Bi4GeSe7 in P-3m1, No. 164, point defect P(i) by r²SCAN+rVV10, against HSE06's band edges → donor energy level below the bottom of the conduction band 0.14 eV, acceptor ionization energy 0.71 eV, deepest defect transition level, from the nearer of the VBM and CBM 0.14 eV
La8Zn7GeC8 in Cm by r²SCAN → formation energy from the elements -0.39 eV per atom